Calculated properties

crystal  method  modulus of rigidity (G) [GPa]  modulus of elasticity [GPa]
Cu3Au-type GeMn3  r2SCAN meta-GGA  68  160